Computed values

When a Ga atom (bonded to 4 O; 3.93 Å from the defect) at an O vacancy (charge 0; the missing O was bonded to 1 In and 2 Ga; nearest metals In at 1.5 Å, Ga at 1.8 Å, Ga at 2.5 Å, Ga at 3.4 Å and Ga at 3.7 Å) in amorphous ternary oxide containing indium and gallium in a mole ratio of 1 to 5 is calculated with r²SCAN (remark: such values missed their lab check; a learned potential made the glass; the sign means little, as η is near 1), the ⁷¹Ga quadrupolar coupling constant C_Q is -26.7 MHz and the quadrupole asymmetry parameter η is 0.92.
We ran scalar-relativistic r²SCAN on an isolated pair of neutral Na and Ni atoms (lowest electronic state found, the interaction energy over the bare nuclei's repulsion) (remark: not checked against measurements) and found that its ratio of the interatomic potential to the unscreened nuclear Coulomb repulsion at 0.15 Å is 0.352, its ratio of the interatomic potential to the unscreened nuclear Coulomb repulsion at 0.2 Å is 0.268, its ratio of the interatomic potential to the unscreened nuclear Coulomb repulsion at 0.25 Å is 0.212, its ratio of the interatomic potential to the unscreened nuclear Coulomb repulsion at 0.3 Å is 0.170, its ratio of the interatomic potential to the unscreened nuclear Coulomb repulsion at 0.35 Å is 0.133 and its ratio of the interatomic potential to the unscreened nuclear Coulomb repulsion at 0.4 Å is 0.105.
When the 24 Ga atoms in low-density a-InGaZnO₄ (ρ = 4.75 g/cm³) (defect-free quenched configuration #4) is calculated with r²SCAN with semicore states (remark: such values missed their lab check; a learned potential made the glass), the mean absolute ⁷¹Ga quadrupolar coupling constant C_Q over all sites is 20.2 MHz and the mean abs(C_Q) of ⁷¹Ga (22 sites, Ga–O CN = 4) is 20.8 MHz.
We ran harmonic transition-state theory on optB88-vdW//rev-vdW-DF2 on H atom transfer from adsorbed CH₃NH to the Si-terminated NbSi₂(101̄2) surface, leaving CH₃N* (remark: the same calculation in rev-vdW-DF2 missed its lab check on barriers) and found that its log10 of the forward rate constant in s⁻¹ at 200 °C is 2.6, its log10 of the forward rate constant in s⁻¹ at 300 °C is 4.5, its log10 of the forward rate constant in s⁻¹ at 400 °C is 5.9 and its log10 kb (s⁻¹ per site, unit coverages) at 300 °C is 1.7.
When NiLu [No. 62] (r2SCAN-optimized geometry with lattice parameters b < c < a) is calculated with r²SCAN, the average Fermi velocity is 4.70 ×10⁵ m/s.
We ran HSE06 on the point defect Alᵢ in gallium phosphide (chemical potentials referenced to the elemental phases) (remark: a lower state may be missing; the guest may have taken a host atom's site; not checked against measurements) and found that its midgap formation energy is 3.04 eV, its most stable charge state with the Fermi level at midgap is 1 e and its defect formation energy at the valence band maximum (q = +1) is 1.92 eV.
We ran HSE06 on r²SCAN geometries on an O atom (bonded to 2 In and 2 Ga; to 1 In and 2 Ga without the defect; 3.04 Å from the defect) at an O vacancy holding one H (charge +1; as H on metal; the missing O was bonded to 1 In, 1 Ga and 2 Zn; nearest metals In at 1.9 Å, Zn at 2.0 Å, Zn at 2.1 Å, Ga at 2.2 Å and Ga at 3.6 Å) in amorphous mixed oxide of indium, gallium and zinc in the atomic proportions 2:1:1 (remark: such values missed their lab check; a learned potential made the glass) and found that its ¹⁷O NMR quadrupolar coupling parameter C_Q is 4.16 MHz.
When the removal of one surface atom as SiF(g) on initially bare Si(100), with buckled dimers (p(2×2)), after adsorbing 1.7 F per nm² (1.18 nm² cell) is calculated with rev-vdW-DF2//r²SCAN+rVV10 (remark: not checked against measurements; an upper bound), the lowest-energy removal cost among the sites examined, any ligands taken off the surface is 5.38 eV.
When the point defect Cu_Ga in gallium nitride (M_tot = 1 μ_B at q = -1, M_tot = 0 μ_B at q = -2) is calculated with HSE06 (remark: such values missed their lab check), the reorganization energy in charge state -1, from the optimized geometry of charge state -2 is 0.51 eV, the S (q = -1, from the q = -2 geometry) is 8.4, the effective vibrational quantum ħΩ at charge -1 along the generalized coordinate Q between charge states -1 and -2 is 54 meV, the reorganization energy in charge state -2, from the optimized geometry of charge state -1 is 0.47 eV, the S (q = -2, from the q = -1 geometry) is 8.3 and the effective vibrational quantum ħΩ at charge -2 along the generalized coordinate Q between charge states -1 and -2 is 49 meV.
We ran PBEsol ΔSCF on HSE06 geometries on a Zn atom (bonded to 3 O at 1.92 to 2.00 Å; 6.2 Å into the amorphous InGa3Zn2O8 from the interface) in a stack of amorphous Al2O3 on amorphous InGa3Zn2O8 (remark: atoms' shifts narrowly missed their lab check; one small model of the interface) and found that its Zn 2p binding energy shift relative to the average inside the amorphous InGa₃Zn₂O₈ is 0.65 eV, its Zn 2p XPS shift (initial-state part, referenced to the average peak position inside the amorphous InGa₃Zn₂O₈ film) is 0.63 eV and its final-state term of ΔEB(Zn 2p) relative to the mean line inside the a-InGa₃Zn₂O₈ is 0.02 eV.
We ran r²SCAN+rVV10 on wurtzite GaN with La on 41.7% of the cation sites (stress-free, one quasi-random Ga28La20N48 cell) (remark: not checked against measurements) and found that its cell parameter a is 3.519 Å and its unit-cell dimension along the c axis is 5.591 Å.
When S substituting for Si at the coincidence interface of tetragonal WSi₂(110) with Ti-terminated TiN(111) (0.71 nm² of interface per solute atom, surface cell ratio 4:9, relative rotation 0.2°, residual TiN strain 1.2% / 0.4%) is calculated with GGA-PBEsol (remark: the same calculation in r2SCAN missed its lab check; an idealized interface, with no sites tried inside the TiN; the conductor would break within itself first), the free-surface minus interface segregation energy per solute atom (Rice-Wang, negative = embrittling), with the solute on the WSi₂ fracture surface is -0.89 eV.
We ran HSE06 on r²SCAN geometries on an O atom (bonded to 4 Zn at 1.90 to 2.02 Å) in amorphous mixed oxide of indium, gallium and zinc in the atomic proportions 5:1:6 (defect-free quenched configuration #2) (remark: such values missed their lab check; a learned potential made the glass) and found that its ¹⁷O NMR quadrupolar coupling parameter C_Q is -1.72 MHz.
When I trapped at a vacancy of Ti in TiN [Fm-3m] (I next to 6 N and 4 Ti, including the vacancy's formation, I taken from HI with release of H2, removed Ti referred to the pure element) is calculated with r²SCAN (remark: not checked against measurements), the solution energy without ZPE correction is 13.33 eV and the zero-point-corrected energy of solution ΔE_sol is 13.36 eV.
We ran r²SCAN-D4//ωB97X-D3(BJ) on gaseous Si(OMe)3(OCH2CF3) (name: trimethoxy(2,2,2-trifluoroethoxy)silane) (remark: not checked against measurements) and found that its ionisation energy (vertical) is 9.63 eV and its adiabatic ionisation energy is 9.22 eV.
We ran B2GP-PLYP-D3(BJ)//ωB97X-D3(BJ) on gaseous NiO(OH)⁻ (triplet, anion of: hydroxooxonickel) (remark: the singlet is spin-contaminated, so the true gap is probably about twice this) and found that its Eel(S = 0) − Eel(S = 1) is 0.53 eV.
We ran PBE0-D3(BJ)/SMD//B3LYP-D4 on the aqueous cleavage of the Sn-O bond of Sn(OH)3-OSn(OH)3 (a cluster model of SnO2) by H2O2 (keeping its O-O bond) (3 further explicit waters, etchant at 1 mol/L, a path on which the metal first binds the new group) (remark: this method missed its lab check; includes the metal's uptake of water; the metal may hold too few waters; forms with a further bridge, which can be much lower, were left out) and found that its relative Gibbs energy of the post-reaction complex (25 °C, separated reactants as zero) is -27.2 kJ/mol.
When the etch step (*O)SiF3 + HF(g) → *OH + SiF4(g) (HF breaking the last Si-O back bond, with a neighbouring group of the surface as the proton's relay; once the site has reacted with 2 HF) on amorphous SiO₂ with an OH coverage of 4.1 nm⁻² (Si site with initial d(Si–F) = 1.56, 1.57, 1.57 Å and d(Si–O) = 1.60 Å, 1.45 nm² supercell) is calculated with RPBE//r²SCAN+rVV10 (remark: r2SCAN+rVV10 missed its lab check on barriers; a lower path may exist; one patch of a glass that a learned potential made; one site of one small amorphous model; the surface is metastable, as it has a lower form), the activation barrier relative to the adsorbed state is 0.99 eV, the transition-state energy vs. reactants at infinite separation is 0.76 eV and the barrier for the reverse step, starting from the adsorbed products is 0.99 eV.
We ran PBE0-D3(BJ) on the gas-phase reaction TiCl4(OMe2) → TiCl4 + Me2O and found that its reactant Ti-O distance to the leaving group is 2.309 Å, its total Wiberg-Mayer bond order to the dissociating ligand is 0.22, its inverse compliance constant of the breaking bond is 38 N/m, its sum of Bader atomic charges over the leaving ligand in the reactant is 0.04 e and its De (frozen fragment geometries) is 88 kJ/mol.
We ran CCSD(T)//ωB97X-D3(BJ) on the gas-phase dissociative electron attachment e⁻ + IrOF3 → IrOF2 + F⁻ (remark: not checked against measurements; some of this molecule's thresholds have a large triples correction) and found that its thermodynamic threshold (T = 0 K) is -0.38 eV.
When titanium-doped wurtzite GaN (18.8% of the cation sites) with 6.25% compensating cation vacancies (zero external stress, random alloy modelled by one Ga₃₆Ti₉N₄₈ SQS) is calculated with GGA-PBEsol (remark: not checked against measurements), the longitudinal bulk acoustic wave velocity along the c axis, open circuit is 7.30 km s⁻¹.
When the point defect Cr_Zn in zinc oxide (charge +2, spin 1, about C3v symmetry, nucleus: O with 1 Cr at 1.78 Å and 3 Zn at 2.11 to 2.13 Å, 1.78 Å from the atom with the most spin, mean of 3 alike) is calculated with r²SCAN on HSE06 geometries (remark: in a test radical the isotropic part was over 25% off the all-electron value), the isotropic ¹⁷O hyperfine constant A_iso is -1.63 MHz and the anisotropic ¹⁷O hyperfine coupling constant b (A∥ = a + 2b) is 3.91 MHz.
We ran r²SCAN+rVV10 with HSE06 band edges on Sb on Se's site in As2Se3 [C2/m] (on the 4i site with 3 As neighbours at a mean 2.58 Å) (remark: this method missed its lab check) and found that its transition level ε(+/-) measured from the VBM is 0.32 eV and its transition level ε(+/-) measured down from the CBM is 0.74 eV.
When EtCOOH adsorbed on hydroxylated α-Al2O3(0001), with 15.3 bridging OH per nm² (adsorbed as the whole molecule, 0.73 per square nanometre) is calculated with HSE06-D3//r²SCAN+rVV10 (remark: not checked against measurements), the ΔE_ads (negative means binding) is -1.03 eV.